Simulation summary

amorphous InGaZnO$_4$ generated with a cooling rate of 270 K/ps, Ga atom (neighbours O at 1.83, 1.86 and 1.87 Å; H at 1.60 Å; nearest metal In at 3.25 Å; 1.6 Å from the defect) at an O vacancy holding one H (charge -1; as H on metal; the missing O was bonded to 2 In, 1 Ga and 1 Zn; nearest metals Zn at 1.8 Å, In at 1.8 Å, Ga at 1.9 Å, In at 2.7 Å and Ga at 3.3 Å); r2SCAN ΔSCF (remark: not checked against measurements; a learned potential made the glass; it may ionize in a larger cell; metals trap two of the electrons, and in HSE06 such forms are almost never as stable as charge +1; includes a lasting rearrangement of the glass; without the cell's charged background, about 0.2 eV higher per unit of positive charge); ΔE$_B$(Ga 2p) with respect to the pristine-film Ga average: 0.03 eV